Pd₂Ni (No. 139), uniaxial strain ∥ [001]: +3% / hybrid DFT (HSE06) / magnetic moment: 0.60 μB per atom
CaSnS₂ (No. 129), initial space group P21/m / WC / volume: 23.2 Å³ per atom